Computed values

According to r²SCAN, AlVO4 (aluminum vanadate) (I-4, #82) has a theoretical VBM–CBM gap of 3.81 eV.

According to r²SCAN, GdRh4B (P6/mmm) has an E_f of -0.55 eV per atom.

At the r²SCAN level, Ni6ZnSn (P-6m2, #187) shows a shear modulus of elasticity of 69.8 GPa and an E of 186 GPa.

At the r2SCAN+rVV10 level, RbV2OSe2 (P4/mmm, #123) shows an E_f of -1.69 eV per atom.

At the r2SCAN+rVV10 level, NiCl2 (nickel chloride) (Fd-3m, #227) shows a largest atom-resolved magnetic moment of 1.59 μ_B, a saturation magnetisation μ_0M_s of 0.40 T and a min(E_non-FM) − E_FM of 5 meV per magnetic atom. Experiment gives NiCl2 (CdCl2 type, R-3m) an ordered moment of 2.11 μB (for Ni).

At the r²SCAN level, Mg4TlSb3 (P4/mmm, #123) shows an E_f of -0.39 eV per atom.

According to r²SCAN, Ba4Cu3ReO12 (R-3m, #166) has a theoretical VBM–CBM gap of 0.96 eV.

At the r²SCAN level, Cr2Be3Si (P63/mmc, #194) (spin polarisation off) shows a shear modulus of elasticity of 165 GPa and an E of 391 GPa.

According to a fit to the RPA's screening (on r2SCAN's bands), AgI (Fm-3m) has a screening wave vector of 1.26 Å⁻¹.

According to r2SCAN+rVV10, CaMn2O4 (Ama2, #40) has a crystallographic density D_x of 4.80 g/cm³, a decomposition energy (negative if stable) of 26 meV/atom and an atomization energy per atom of 5.46 eV per atom. In the lab, CaMn2O4 (marokite, Pbcm) shows a density of 4.64 g/cm³ (single crystal).

According to r2SCAN+rVV10, BiHg3I3 (P31m, #157) has a crystallographic density D_x of 7.90 g/cm³, a decomposition energy (negative if stable) of 58 meV/atom and an atomization energy per atom of 1.54 eV per atom.

At the r²SCAN level, Cs2PbF6 (Fm-3m, #225) shows a crystallographic density D_x of 4.93 g/cm³, a decomposition energy (negative if stable) of 30 meV/atom and an atomization energy per atom of 3.68 eV per atom.

According to r2SCAN+U+rVV10, Co3CrI8 (Cc, #9) has a crystallographic density D_x of 5.42 g/cm³ and a decomposition energy (negative if stable) of 21 meV/atom.

According to r2SCAN+rVV10, B3 calcium telluride has a shear modulus of elasticity of 4 GPa and an E of 10 GPa.

At the r2SCAN+U level, CsCoCrF6 (Imma, #74) shows a largest atom-resolved magnetic moment of 2.63 μ_B, a saturation magnetisation μ_0M_s of 0.00 T and a min(E_non-FM) − E_FM of -6 meV per magnetic atom.

At the r²SCAN level, LiCaScF6 (P-31c) shows a crystallographic density D_x of 2.95 g/cm³, a decomposition energy (negative if stable) of 18 meV/atom and an atomization energy per atom of 5.44 eV per atom.

According to GGA-PBE, EuIn4 (C2/m) has an E_f of -0.30 eV per atom.

According to r2SCAN+U, Rb2CoO3 (Cmcm, #63) has an E_f of -1.37 eV per atom.

According to r²SCAN, Al (aluminum) has a shear modulus of elasticity of 43 GPa and an E of 113 GPa. Measurements on it find a shear modulus of 26 GPa (typical value) and a Young's modulus of 70 GPa (fcc).

According to HSEsol, Ti3Se2S2Cl4 (P2, #3) has a volume of 23.2 A^3/atom.

According to r²SCAN, Cd3MnS4 (P3m1, #156) has a total magnetic moment per atom of 0.00 μ_B/atom.

At the GGA-PBE level, Ta4WGe3B (P-31m, #162) shows a total magnetic moment per atom of 0.00 μ_B/atom.

According to r²SCAN, Ba4Cu3ZrO9 (Pm-3n, #223) has a largest altermagnetic band splitting of 0.33 eV, a mean altermagnetic band splitting of 0.045 eV and an E(lowest non-altermagnetic order) − E(lowest altermagnetic order) of 69.7 meV per magnetic atom.

At the r2SCAN+U+rVV10 level, MnPoBr6 (P-31c, #163) shows a volume of 31.8 A^3/atom.

According to r2SCAN+rVV10, CsSbSe2 (P21/c) has a crystallographic density D_x of 4.87 g/cm³, a decomposition energy (negative if stable) of -19 meV/atom and an atomization energy per atom of 3.09 eV per atom. Experiment gives CsSbSe2 (P21/c) a density of 4.92 g/cm³ (direct density measurement).

According to r2SCAN+rVV10, Y2CI2 (R-3m, #166) has a theoretical lowest direct bandgap of 1.12 eV.

At the r²SCAN level, Lu3TlB (Pm-3m, #221) shows an incompressibility of 69 GPa.

According to the learned potential PET-MAD, at its own relaxed structure and not DFT's, Th3IrAs2 (P4/nmm, #129) has a MLIP-optimized volume of 26.44 A^3/atom, a formation energy of the structure optimised solely with a machine-learnt potential of -1.382 eV per atom and an energy above hull after MLIP-only relaxation of 33 meV/atom.

According to r²SCAN, AgPt3O6 (Cmmm, #65) (remark: the magnetic order is undecided) has a total magnetic moment per atom of 0.07 μ_B/atom.

At the r²SCAN level, NaLiSiO3 (Cc, #9) shows an E_f of -2.64 eV per atom.

According to r2SCAN+U, Li10Fe9O19 (C2/m, #12) has a total magnetic moment per atom of 0.00 μ_B/atom.

At the HSE06 level, Ti3Pt4Sb4 (I-42m) shows a theoretical lowest direct bandgap of 1.71 eV.